Computed values

crystal, system, functional, remark, E(pre-reaction complex) − E(empty glass) − E(free molecule) [eV]
hydrogenated amorphous silicon carbonitride (SiCN:H) with 39% H (modelled as Si36N22C28H54), "reaction Si-H + CH3OH → Si-OCH3 + H2 of one molecule with one Si-H bond, at one 1.49 Å bond picked for a low product, with the attacked Si bonded to 1 H, 1 N and 2 C, and the leaving H to 1 Si", PBE0-D3(BJ) on r²SCAN+rVV10 geometries, not checked against measurements; the glass is a bond-switching model, -0.55
amorphous hydrogenated silicon carbide (a-SiC:H) containing 42 at.% hydrogen (Si₄₀C₄₄H₆₀ model), "reaction Si-CH3 + H2 → Si-H + CH4 of one molecule with one Si-CH3 bond, at one 1.89 Å bond picked for a low transition state, with the attacked Si bonded to 3 C and 1 Si, and the leaving C to 3 H and 1 Si at angles of 107°, 107° and 119° to the bond", r²SCAN on r²SCAN+rVV10 geometries, not checked against measurements; the glass is a bond-switching model, 0.42